BaZnSb2 (I4/mmm): theory against experiment

Lattice constant a
- calculated, r²SCAN: 4.469 Å
- lab: 4.584 Å (SrZnBi2 type, single crystal, X-ray diffraction)

Lattice constant c
- calculated, r²SCAN: 24.35 Å
- lab: 23.05 Å (SrZnBi2 type, single crystal, X-ray diffraction)

Density
- calculated, r²SCAN: 6.11 g/cm³
- calculated, optB86b-vdW: 6.26 g/cm³
- calculated, PBE: 6.04 g/cm³
- calculated, r²SCAN+rVV10: 6.23 g/cm³
- lab: 6.12 g/cm³ (SrZnBi2 type, single crystal, X-ray density, X-ray diffraction)